DFT results

Task: estimate the r²SCAN+rVV10 result for the reaction O-H* + HfCp(OMe)3 → O-Hf(C5H5)(OMe)2* + MeOH (HfCp(OMe)3 = (cyclopentadienyl)trimethoxohafnium) at a full inhibitor layer of acetic acid (bound by AcOH + OH* → C2H3O2* + H2O; 6.7 per nm²), less one molecule per cell, on amorphous HfO2 with 6.7 OH per nm² (1.19 nm² cell) (remark: a spectator ligand has slipped on or left its metal; an unconfirmed saddle; one patch of a glass that a learned potential made; other bonds change too).
Answer: reacting H-O distance at the transition state (shorter of two) 1.15 Å, reacting H-O distance at the transition state (longer of two) 1.27 Å, reacting Hf-O distance at the transition state (shorter of two) 2.13 Å and reacting Hf-O distance at the transition state (longer of two) 2.64 Å